the aqueous oxidation of the Si-Ge bond of SiF3-Ge(GeH3)3 (a cluster model of SiGe) by HO2⁻, 3 further explicit waters, etchant at 1 mol/L, multistep oxidation by r2SCAN-D4/SMD//B3LYP-D4 (remark: this method missed its lab check; the change with temperature is unreliable; another path, with a much lower barrier, may be taken instead; ωB97M-V's barriers for Ge and SiGe are far above those from measured etch rates) => log10 of the Eyring rate per bond in s⁻¹ (80 °C, 1 mol/L of etchant) 7.9